With DFT (LDA), we obtain for AlGaIn2N4 (P3m1, #156) (P3m1 atomic arrangement with 10% mixed pairs) (remark: doubtful: it includes the strain energy of another functional's geometry) an energy relative to the P3m1 order with 40% unlike pairs of 2.629 meV/atom.
Calculations on Al2GaInP4 (P3m1, #156) (P3m1 atomic arrangement with 20% mixed pairs) with DFT-PBEsol yield an energy relative to the P3m1 order with 40% unlike pairs of 1.279 meV/atom.
Calculations on Sn2S2SeTe (P3m1, #156) (P3m1 atomic arrangement with 10% mixed pairs) with DFT (LDA) (remark: doubtful: it includes the strain energy of another functional's geometry) yield an energy relative to the P3m1 order with 40% unlike pairs of 0.042 meV/atom.
Calculations on NbTaC (P3m1, #156) (P3m1 atomic arrangement with 10% mixed pairs) with MACE-MPA-0 (machine-learned potential) yield an energy relative to the P3m1 order with 40% unlike pairs of 2.136 meV/atom.
Calculations on Hg4S2SeTe (P3m1) (P3m1 order with 30% unlike pairs) with DFT-PBEsol yield an energy relative to the P3m1 order with 40% unlike pairs of -0.072 meV/atom.
With revPBE, we obtain for Mg2CdZnO4 (P3m1) (P3m1 order with 10% unlike pairs) (remark: doubtful: it includes the strain energy of another functional's geometry) an energy relative to the P3m1 order with 40% unlike pairs of 5.874 meV/atom.